Simulation summary

1. triclinic C₁₀H₁₄AuF₃N₅O₂P (#2): r2SCAN+rVV10 field gradient Vzz (P) -4.80 ×10²¹ V/m², field gradient's asymmetry (P) 0.13
2. Ta3Te2Se4 (P-6m2): r2SCAN+rVV10 field gradient Vzz (Te) -11.3 ×10²¹ V/m², field gradient's asymmetry (Te) 0.00
3. tetragonal La₂Rh₂AsPO₂ (#99): r2SCAN meta-GGA field gradient Vzz (P) -2.36 ×10²¹ V/m², field gradient's asymmetry (P) 0.00, field gradient Vzz (O) 0.96 ×10²¹ V/m², field gradient's asymmetry (O) 0.07, quadrupole coupling size (O) 0.592 MHz, highest NQR line (O) 0.177 MHz
4. tetragonal Cs₂CdSnSe₄ (#121): r2SCAN+rVV10 field gradient Vzz (Cs) 8.69 ×10²¹ V/m², field gradient's asymmetry (Cs) 0.39, quadrupole coupling size (Cs) 0.721 MHz, highest NQR line (Cs) 0.152 MHz, field gradient Vzz (Cd) -6.05 ×10²¹ V/m², field gradient's asymmetry (Cd) 0.00
5. monoclinic Cu₂HgSnSe₃S (#8): r2SCAN meta-GGA field gradient Vzz (Cu) -1.58 ×10²¹ V/m², field gradient's asymmetry (Cu) 0.28, quadrupole coupling size (Cu) 8.39 MHz, highest NQR line (Cu) 4.25 MHz, field gradient Vzz (Sn) -2.49 ×10²¹ V/m², field gradient's asymmetry (Sn) 0.42
6. orthorhombic Ag₄ClF₃ (#59): r2SCAN meta-GGA field gradient Vzz (Cl) -2.47 ×10²¹ V/m², field gradient's asymmetry (Cl) 0.20, quadrupole coupling size (Cl) 4.88 MHz, highest NQR line (Cl) 2.46 MHz
7. tetragonal PbTe (#139): r2SCAN+rVV10 field gradient Vzz (Pb) -23.9 ×10²¹ V/m², field gradient's asymmetry (Pb) 0.00, field gradient Vzz (Te) 3.52 ×10²¹ V/m², field gradient's asymmetry (Te) 0.00
8. monoclinic Cu₂C₂N₃H₂Br₂ (#15): r2SCAN meta-GGA field gradient Vzz (C) -2.12 ×10²¹ V/m², field gradient's asymmetry (C) 0.45, field gradient Vzz (H) 2.91 ×10²¹ V/m², field gradient's asymmetry (H) 0.09, quadrupole coupling size (H) 0.201 MHz, highest NQR line (H) 0.156 MHz
9. hexagonal Lu₂CTe (#194): r2SCAN meta-GGA field gradient Vzz (Lu) 5.14 ×10²¹ V/m², field gradient's asymmetry (Lu) 0.00, quadrupole coupling size (Lu) 434 MHz, highest NQR line (Lu) 92.9 MHz, field gradient Vzz (C) 0.21 ×10²¹ V/m², field gradient's asymmetry (C) 0.00
10. trigonal TlW₂MoO₈ (#164): r2SCAN+U field gradient Vzz (Tl) -9.34 ×10²¹ V/m², field gradient's asymmetry (Tl) 0.01, field gradient Vzz (W) 0.85 ×10²¹ V/m², field gradient's asymmetry (W) 0.90, field gradient Vzz (Mo) -0.72 ×10²¹ V/m², field gradient's asymmetry (Mo) 0.31
11. Ba3Zn2Sb2As2 (C2/m): r2SCAN+rVV10 field gradient Vzz (Zn) 1.82 ×10²¹ V/m², field gradient's asymmetry (Zn) 0.40, quadrupole coupling size (Zn) 5.36 MHz, highest NQR line (Zn) 1.56 MHz, field gradient Vzz (Sb) 36.0 ×10²¹ V/m², field gradient's asymmetry (Sb) 0.52
12. C5H10N7NaO2 (P-1): r2SCAN+rVV10 field gradient Vzz (Na) 1.41 ×10²¹ V/m², field gradient's asymmetry (Na) 0.34, quadrupole coupling size (Na) 3.55 MHz, highest NQR line (Na) 1.81 MHz
13. Hf4Zn2CN (P-3m1): r2SCAN meta-GGA field gradient Vzz (Zn) -12.3 ×10²¹ V/m², field gradient's asymmetry (Zn) 0.00, quadrupole coupling size (Zn) 36.3 MHz, highest NQR line (Zn) 10.9 MHz, field gradient Vzz (C) 0.29 ×10²¹ V/m², field gradient's asymmetry (C) 0.00
14. orthorhombic Ba₂Ni₃Ga₅ (#72): r2SCAN meta-GGA field gradient Vzz (Ba) -5.47 ×10²¹ V/m², field gradient's asymmetry (Ba) 0.41, quadrupole coupling size (Ba) 31.2 MHz, highest NQR line (Ba) 16.0 MHz
15. monoclinic AlPoAt (#14): r2SCAN+rVV10 field gradient Vzz (At) 108 ×10²¹ V/m², field gradient's asymmetry (At) 0.09
16. tetragonal YTi₂Nb (#123): r2SCAN meta-GGA field gradient Vzz (Y) -8.87 ×10²¹ V/m², field gradient's asymmetry (Y) 0.00, field gradient Vzz (Ti) 2.79 ×10²¹ V/m², field gradient's asymmetry (Ti) 0.00, quadrupole coupling size (Ti) 16.7 MHz, highest NQR line (Ti) 3.57 MHz